First-principles data

We ran PW91 on CsRbZrF6 [P3m1] and found that its energy of formation is -3.72 eV per atom.
When Ba3SrTa2O9 [P-3m1] is calculated with GGA-PBE, the energy of formation is -2.96 eV per atom.
When an ultrathin sheet of GeSb2Se2Te2 [R3m] (1-layer) is calculated with r2SCAN+rVV10, the energy of formation is -0.12 eV per atom.
We ran rev-vdW-DF2 on WMo3O12 [Cm] and found that its energy of formation is -2.12 eV per atom.